{"formula": "ZrNi2Si3", "sg": "I4/mmm", "xc": "DFT (PBEsol)", "bulk modulus [GPa]": 175}
{"formula": "Ca3MgSe4", "sg": "Cmmm", "xc": "HSE06 hybrid DFT", "theoretical least direct gap [eV]": 3.11, "theoretical band gap with spin-orbit coupling [eV]": 2.97}
{"formula": "NiRhGe2", "sg": "Pmc21", "xc": "r2SCAN meta-GGA", "bulk modulus [GPa]": 162}
{"formula": "GdY3Fe4O12", "sg": "Pm", "xc": "r2SCAN+U", "shear modulus [GPa]": 90, "Young's modulus [GPa]": 234}
{"formula": "MgBe2As2", "sg": "P-3m1", "xc": "r2SCAN+rVV10", "volume [Å³/atom]": 15.8}
{"formula": "Hf8C4N", "sg": "R-3m", "xc": "r2SCAN meta-GGA", "volume [Å³/atom]": 15.0}
{"formula": "Ca2Pt7GaP3", "sg": "I-4m2", "case": "(116) facet", "xc": "RPBE", "adsorption energy of whole O2 in RPBE [eV]": -1.05}
{"formula": "Sc2CuGa8", "sg": "P4/mmm", "xc": "r2SCAN meta-GGA", "shear modulus [GPa]": 37, "Young's modulus [GPa]": 97}